| formula | space group | system | theory | median energy of optical transitions [eV] |
|---|---|---|---|---|
| ZnHgBeS₃ | Imm2, No. 44 | - | r2SCAN | 6.412 |
| Na2CdBr4 | Cmmm | -1.5% uniaxial strain along [001] | Hartree-Fock | 16.67 |